Simulation summary

Pd2In3 (P-3m1), (01-11) surface / RPBE / energy of carbon adsorption with the revised Perdew–Burke–Ernzerhof (RPBE) functional: 4.51 eV / DFT-RPBE CH3 adsorption energy: 0.93 eV / E_ads(C) − E_ads(CH3) (RPBE): 3.58 eV
(100) LaNi2Al3 surface (Cmcm) / RPBE / energy of carbon adsorption with the revised Perdew–Burke–Ernzerhof (RPBE) functional: 1.27 eV
ScCuSn (P63mc), (10-12) surface / RPBE / energy of carbon adsorption with the revised Perdew–Burke–Ernzerhof (RPBE) functional: 2.04 eV
(110) L21 Pd2HfIn surface / RPBE / energy of carbon adsorption with the revised Perdew–Burke–Ernzerhof (RPBE) functional: 1.96 eV / energy of oxygen adsorption with the revised Perdew–Burke–Ernzerhof (RPBE) functional: -1.16 eV / ΔE_C* − ΔE_O* (RPBE): 3.11 eV
(10-11) ScNiP surface (P-6m2) / RPBE / energy of carbon adsorption with the revised Perdew–Burke–Ernzerhof (RPBE) functional: 1.92 eV
TbNiSb2 (P4/nmm), (001) surface / RPBE / energy of carbon adsorption with the revised Perdew–Burke–Ernzerhof (RPBE) functional: 3.62 eV / energy of oxygen adsorption with the revised Perdew–Burke–Ernzerhof (RPBE) functional: -0.95 eV / ΔE_C* − ΔE_O* (RPBE): 4.57 eV
(001) MgCo2P2 surface (I4/mmm) / RPBE / energy of carbon adsorption with the revised Perdew–Burke–Ernzerhof (RPBE) functional: 3.10 eV / DFT-RPBE CH3 adsorption energy: 0.38 eV / E_ads(C) − E_ads(CH3) (RPBE): 2.73 eV
(0001) YPt6B2 surface (R-3m) / RPBE / energy of carbon adsorption with the revised Perdew–Burke–Ernzerhof (RPBE) functional: 3.62 eV / DFT-RPBE CH3 adsorption energy: 0.70 eV / E_ads(C) − E_ads(CH3) (RPBE): 2.92 eV
NiRhBi6 (C2/m), (001) surface / RPBE / energy of carbon adsorption with the revised Perdew–Burke–Ernzerhof (RPBE) functional: 4.15 eV / DFT-RPBE CH3 adsorption energy: 1.17 eV / E_ads(C) − E_ads(CH3) (RPBE): 2.98 eV
(201) Th2Ir2In surface (P4/mbm) / RPBE / energy of carbon adsorption with the revised Perdew–Burke–Ernzerhof (RPBE) functional: 2.71 eV
(10-10) LaNiCu4 surface (P-6m2) / RPBE / energy of carbon adsorption with the revised Perdew–Burke–Ernzerhof (RPBE) functional: 2.53 eV
(102) ordered Mg0.5Zn0.5Pt surface (P4/mmm) / RPBE / energy of carbon adsorption with the revised Perdew–Burke–Ernzerhof (RPBE) functional: 3.23 eV / DFT-RPBE CH3 adsorption energy: 0.77 eV / E_ads(C) − E_ads(CH3) (RPBE): 2.46 eV
(110) ThNiBeC surface (P4/nmm) / RPBE / energy of carbon adsorption with the revised Perdew–Burke–Ernzerhof (RPBE) functional: 1.77 eV
(001) PrNiBC surface (P4/nmm) / RPBE / energy of carbon adsorption with the revised Perdew–Burke–Ernzerhof (RPBE) functional: 1.58 eV / energy of oxygen adsorption with the revised Perdew–Burke–Ernzerhof (RPBE) functional: -0.52 eV / ΔE_C* − ΔE_O* (RPBE): 2.10 eV
Th3Ni2B2C3 (I4/mmm), (001) surface / RPBE / energy of carbon adsorption with the revised Perdew–Burke–Ernzerhof (RPBE) functional: 1.43 eV / energy of oxygen adsorption with the revised Perdew–Burke–Ernzerhof (RPBE) functional: -0.97 eV / ΔE_C* − ΔE_O* (RPBE): 2.39 eV